Simulation summary

Within r2SCAN meta-GGA, HfN2OZr(100) (space group #107) (6.0 Å film) is found to have a calculated electronic band gap of 2.71 eV.
Within HSE06 hybrid DFT, a neutral zirconium vacancy (site 1 of 2) in N2Zr3 (space group #71) (35-atom cell, Zr-rich) (remark: doubtful: it includes the strain energy of another functional's geometry) is found to have a formation energy E_f of 4.01 eV.
AlLa2Pd6 (space group #166) was studied in HSE06 hybrid DFT, where its density of states N(E) averaged over approximately EF ± 0.2 eV equals 0.254 states/eV per atom.
Ag3Cu7 (space group #123) was studied in HSE12s, where its calculated electronic band gap equals 0.00 eV.
HfMoS2Te2 (space group #187) was studied in r2SCAN+rVV10, where its lattice constant a equals 3.320 Å and its cell length c equals 14.06 Å.
The (10-10) surface of PdPtSb2 (space group P-3m1) (3.6 Å film) was studied in v2-sregTM, where its density of states N(E) averaged over approximately EF ± 0.2 eV equals 0.865 states/eV per atom.
Within HSE12, La2Sb(001) (space group #62) (10.5 Å film) (remark: doubtful: it includes the strain energy of another functional's geometry) is found to have a surface energy of 0.84 J/m2.
Within DFT (PBEsol), a neutral platinum vacancy (site 2 of 4) in AgPt9Ta2 (space group #123) (24-atom cell, from the pure elements) is found to have a formation energy E_f of 2.17 eV.
Substitutional lead on the copper site (site 2 of 2) in Cu2S3Sn (space group #9) (1 in 12) was studied in HSE06 hybrid DFT, where its calculated largest energy gap near the Fermi level equals 0.561 eV and its calculated E_gap (HOMO-LUMO) equals 0.000 eV.
C2GaSTi4 (space group #187) was studied in DFT-LDA, where its density of states N(E) averaged over approximately EF ± 0.2 eV equals 0.293 states/eV per atom.
Within rMS-RPBEl, wurtzite-stannite Cu2MgSe4Si is found to have a calculated largest energy gap near the Fermi level of 1.266 eV and a calculated E_gap (HOMO-LUMO) of 1.266 eV.
Ge2NbRu3(110) (space group #123) (6.3 Å film) was studied in HSE06 hybrid DFT (remark: doubtful: it includes the strain energy of another functional's geometry), where its surface energy equals 1.71 J/m2.